DFT results

compound & symmetry & theory & remark & total magnetic moment per atom [μB per atom] \\
\hline
CaNi4Al2 & P42/mnm & PBE & - & 0.0 \\
Eu$_2$PBr & #166 & r2SCAN+rVV10 & - & 3.5 \\
TlAl2PS2 & P-4m2 & rev-vdW-DF2 & - & 0.0 \\
α-zirconium nitride iodide & #59 & vdW-DF3-opt2 & - & 0.0 \\
Na3Sc(BO3)2 & P21/c & r2SCAN & - & 0.0 \\
Cs2PdBr4 & I4/mmm & r2SCAN+rVV10 & - & 0.0 \\
RbScO2 & R-3m & r2SCAN & - & 0.0 \\
Hf4Ge5Te3 & C2/m & r2SCAN & - & 0.0 \\
LaPtSi & #109 & r2SCAN & - & 0.0 \\
Er$_2$Ru$_2$Sn & #65 & r2SCAN & 4f moments left out; the magnetic order is undecided & 0.0 \\
NaLiIBr & #156 & HSE06 & - & 0.0 \\
UPt2 & Cmcm & r2SCAN & - & 0.0 \\
BaLa$_2$Sc$_2$O$_7$ & #136 & r2SCAN & - & 0.0 \\
NdIrSi & #109 & r2SCAN & 4f moments left out & 0.0 \\
Mg$_3$Ir$_8$Tl$_4$Sn$_3$ & #123 & r2SCAN & - & 0.0 \\
BaAgBi & #194 & r2SCAN & - & 0.0 \\
SrLa$_3$Ga$_5$Si & #38 & r2SCAN & - & 0.0 \\
PuRhBi & #216 & r2SCAN & the magnetic order is undecided & 0.0 \\
beta-lutetium orthoborate & - & r2SCAN & - & 0.0 \\
ZnIn$_2$Ga$_2$O$_7$ & #194 & r2SCAN & - & 0.0 \\
SrSc$_4$Si$_4$ & #59 & r2SCAN & - & 0.0 \\
KCuSc$_2$Te$_4$ & #10 & r2SCAN & - & 0.0 \\
PrZn$_3$P$_3$ & #194 & r2SCAN & 4f moments left out & 0.0 \\
MnNi3Ga3Si2 & Cm & r2SCAN & - & 0.0 \\